Simulation summary

A C atom (bonded to 3 H and C; 2.1 Å above the adsorbate-free surface's top heavy atom; one of 2 alike) of intact adsorbed SiH3(NiPr2) on bare m-HfO2(-111) surface (coverage 0.76 per nm²) was studied in r2SCAN ΔSCF on r2SCAN+rVV10 geometries (remark: its lab check passed, but had no case like this; at best metastable, as a reacted form is lower), where its C 1s BE (vs. E_vac of the adsorbate-free surface, one-point calibration to experiment) equals 289.97 eV.
CH3O adsorbed on Ru(10-15) precovered with 1.8 PhEt per nm² (1.69 nm² cell, PhEt: ethylbenzene) was studied in r2SCAN+rVV10//rev-vdW-DF2 (remark: the same calculation in rev-vdW-DF2 missed its lab check on clean surfaces; the clean surface's cell may differ in width), where its adsorption energy penalty vs. the clean surface (positive = weaker binding) equals 0.12 eV.
the reaction SiH2I2* → SiH2I* + I* on Si-terminated PtSi(011) (axes b < a < c) precovered with 17.7 Pt per nm² (1.58 nm² cell) was studied in harmonic transition-state theory on r2SCAN+rVV10//rev-vdW-DF2 (remark: the same calculation in rev-vdW-DF2 missed its lab check on clean surfaces' barriers; the saddle is mainly another motion than the bond's breaking; further bonds break past the saddle), where its log10 of the probability of reaction per surface impingement from the gas at 300 °C equals 0.0.
Within PBEsol on r2SCAN geometries, a Re_{Ti} center in TiB2 (space group No. 191) (rich limits set by the pure elements or spontaneous vacancies, ignoring other compounds) (remark: not checked against measurements; may not be converged with the cell's size) is found to have a heat of solution of bulk rhenium at the Ti-rich limit of 3.08 eV and a heat of solution of bulk rhenium at the B-rich limit of -0.31 eV.
Within RPBE on rescaled r2SCAN geometries, a free-standing 1.18 nm thick (100) film of Mo3Al (space group No. 223) (9 atomic layers, both faces Al/Mo-terminated) is found to have a N(EF) of 0.779 states/(eV atom).
A Zn atom (bonded to 5 O at 1.97 to 2.19 Å) in amorphous In-Ga-Zn oxide (In:Ga:Zn = 2:3:1) (defect-free, quenched sample 6) was studied in r2SCAN with semicore states (remark: such values missed their lab check; a learned potential made the glass), where its ⁶⁷Zn quadrupolar coupling constant C_Q equals 14.9 MHz.
Within PBEsol on r2SCAN geometries, Ge migration by the vacancy mechanism in VN (space group P-6m2) (on V's site, paired with a vacancy of V) (remark: the same calculation in r2SCAN missed its lab check; a structure wasn't relaxed in its final electronic state) is found to have an activation energy of diffusion at a fixed vacancy concentration of 2.39 eV.
scandium-doped tetragonal ZrO2 (space group P42/nmc) with Sc on 12.5% of its cation sites and compensating vacancies on 3.12% of its O sites (clamped to the polar phase's (111) plane at 0% biaxial strain, in its own lowest orientation, one quasi-random Zr28Sc4O62 cell) was studied in DFT-r2SCAN (remark: not checked against measurements), where its smallest pseudocubic lattice constant equals 5.089 Å, its length of the middle pseudocubic axis equals 5.090 Å and its longest pseudocubic axis equals 5.187 Å.
The reaction Si-OH + H2S → Si-SH + H2O of one molecule with one Si-OH bond in a-SiO2 with OH:Si = 1:6 (Si36O75H6 cell) (at one 1.61 Å bond picked for a low transition state, with the attacked Si bonded to 4 O, and the leaving O to 1 H and 1 Si at an angle of 125° to the bond, with the molecule beside it, before it reacts) was studied in r2SCAN+rVV10 (remark: the glass is a bond-switching model), where its q_Bader(attacked Si) equals 3.27 e, its QTAIM charge of the leaving O atom equals -1.48 e, its QTAIM charge of the molecule's S atom equals 0.07 e and its QTAIM charge of the transferred H atom equals -0.01 e.
Within RPBE on r2SCAN geometries, one impact of a neutral 25 eV Ar atom on adsorbate-free Cu(100) (incident along the normal, aimed at a point 0.1 Å from the highest Cu atom, on a line that passes 0.10 Å from Cu at the top and 1.69 Å from Cu 1.8 Å below the top, slab at 0 K) (remark: not checked against measurements; one trajectory, not a mean; too near zero to tell its sign) is found to have a net impact-induced energy change after slab relaxation, counting departed species at rest and taking the unimpacted slab plus free projectile as zero of -0.69 eV.
the gas-phase insertion SiH3N(CH3)2 + SiHCl → CH3N(CH3)SiH2SiH2Cl was studied in transition-state theory with Eckart tunneling on ωB97M-V//ωB97X-D3(BJ) (remark: this method missed its lab check on rates; overstated, as the saddle lies below the reactants; may be far slower at low pressure), where its common logarithm of the high-pressure limiting rate coefficient in cm³ molecule⁻¹ s⁻¹ at 100 °C equals -12.2, its common logarithm of the high-pressure limiting rate coefficient in cm³ molecule⁻¹ s⁻¹ at 200 °C equals -12.8, its common logarithm of the high-pressure limiting rate coefficient in cm³ molecule⁻¹ s⁻¹ at 300 °C equals -13.2 and its common logarithm of the high-pressure limiting rate coefficient in cm³ molecule⁻¹ s⁻¹ at 400 °C equals -13.4.
The band of the Mo-N stretch of N bonded to Mo and Si (mixed with the Si-N stretch of N bonded to Mo and Si; twist of NH2 bonded to two Si; one mode per cell) at the reacting site before the step N-MoF5* + NH3 → N-MoF4(NH2)* + HF (earlier: MoF6 binds at N-H and loses F as HF; one surface proton had also moved) on β-Si3N4(0001) with 6.0 NH2 and 6.0 NH per nm² (1.5 nm² cell) was studied in DFT-PBEsol (remark: not checked against measurements; rough, from few k-points), where its IIR per cell (in-plane, x + y) equals 44 km/mol.
A surface As atom (bonded to Ga and 2 In, and to Si of the adsorbate; 0.5 Å below the adsorbate-free surface's top heavy atom) beside reacted Si2Cl6 (split into Cl5Si2 (on As) and Cl (on Ga)) on clean In0.5Ga0.5As(110) (coverage 0.69 per nm²) was studied in PBEsol ΔSCF on r2SCAN+rVV10 geometries (remark: its lab check passed, but had no case like this; the alloy is an ordered stand-in; other products may be lower), where its As 3d5/2 relative binding energy (substrate line set to zero) equals 0.41 eV.
The etch step (*O)SiF3 + HF(g) + NH3(g) → *OH + NH3(g) + SiF4(g) (HF breaking the last Si-O back bond, with NH3 as the proton's relay) on hydroxylated (101) face of α-cristobalite (SiO2) bearing 4.9 Q³ silanols per nm² (1.63 nm² cell) was studied in rev-vdW-DF2//r2SCAN+rVV10 (remark: not checked against measurements), where its ΔE_rxn with reactants and products at infinite separation equals 0.03 eV, its reaction energy E_rxn (separated reactants to separated products, best of the sites sampled) equals -0.07 eV, its reaction energy before product desorption (relative to isolated reactants) equals -1.04 eV and its energy to remove the two co-adsorbed product molecules to the gas phase equals 1.07 eV.
Within PBEsol on HSE06 geometries, the F_{N}-Mn_{Ga} associate in wurtzite GaN (space group No. 186) (charge +1, spin 5/2, about Cs symmetry, nucleus: Ga with 4 N at 1.92 to 1.96 Å, 3.12 Å from the atom with the most spin, mean of 2 alike) is found to have a ⁶⁹Ga nuclear quadrupole coupling eQV_zz/h of -6.11 MHz and a net unpaired spin inside the atomic Voronoi polyhedron of 0.011 electrons.
A W atom (in Cl4W; bonded to 4 Cl, and to O of the surface) of the adsorbed product of the step O-H* + WCl5 → O-WCl4* + HCl on hydroxylated α-Al2O3(0001) surface with 15.3 bridging OH groups per nm² (coverage 0.73 per nm²) was studied in r2SCAN on r2SCAN+rVV10 geometries (remark: the product may have lower forms; less sure, as electrons probably drifted into a level that the hole pulls down), where its Bader charge of W with the core hole (hole charge included) equals 2.11 e, its W local spin moment in the core-ionized state equals 0.76 Bohr magnetons and its gain in QTAIM electron population of the adsorbate due to the core hole (exaggerates the charge transfer) equals 0.42.